compound; symmetry; theory; result
Fe5As4; I4/m; r2SCAN; shortest Fe–As bond length 2.39 Å
PtPd2RhGe2; #26; r2SCAN; "mean net atomic charge of Rh from Bader analysis -0.15 e; mean net atomic charge of Pd from Bader analysis -0.18 e; mean net atomic charge of Pt from Bader analysis -0.65 e; mean net atomic charge of Ge from Bader analysis 0.58 e"
Rh2Ni2Ti3As4; #6; r2SCAN; "shear modulus G 63.4 GPa; elastic modulus 168 GPa; Poisson ratio 0.32; mass density 7.58 g/cc; bulk modulus 157 GPa; universal anisotropy factor A_U 0.17"
Ga2InAuBa; #44; r2SCAN; "width of the energy range where the principal components of Re ε differ in sign 0.00 eV; ⟨ε_2^inter⟩ (800–2500 nm) 27"
MgPbSi2O6; #15; HSE06; theoretical VBM–CBM gap 5.16 eV
Ti3PtS8; #166; r2SCAN+rVV10; "shortest Pt–S bond length 2.41 Å; shortest Ti–S bond length 2.41 Å"
Ca2K2Ge2O7; #162; r2SCAN; "potassium electric field gradient (V_zz) -3.36 ×10²¹ V/m²; potassium electric field gradient (EFG) asymmetry parameter 0.00; K quadrupolar coupling constant C_Q (absolute value) 4.90 MHz; frequency of the uppermost K NQR line 2.45 MHz; calcium electric field gradient (V_zz) -0.56 ×10²¹ V/m²; calcium electric field gradient (EFG) asymmetry parameter 0.00"
OsCdBr6; #12; r2SCAN+rVV10; "average Bader volume per Cd atom 17.8 Å3; average Bader volume per Os atom 15.4 Å3; average Bader volume per Br atom 32.8 Å3"